compound & symmetry & method & lowest zone-center optical phonon frequency (negative if imaginary) [cm⁻¹] & average electronic part of the relative permittivity & directionally averaged long-wavelength refractive index \\
\hline
Ba1 Cu2 O2 & No. 141 & r²SCAN & 50.01 & 5.543 & 2.354 \\